DFT results

## amorphous InGaZnO4 cooled from the melt at 270 K/ps, O atom (bonded to 1 In and 3 Zn at 1.97 to 2.11 Å), pristine, quenched model 6
LAK on r²SCAN geometries results
remark: such values missed their lab check; a learned potential made the glass
quadrupole coupling C_Q of ¹⁷O: 1.55 MHz